{"formula": "rhombohedral BiLi7O6", "sg": "R3", "xc": "PBEsol", "lattice parameter along the a axis [Å]": 5.625, "unit-cell edge length c [Å]": 15.05, "density ρ [g/cc]": 4.271, "average distance from each atom to its closest neighbor [Å]": 1.929}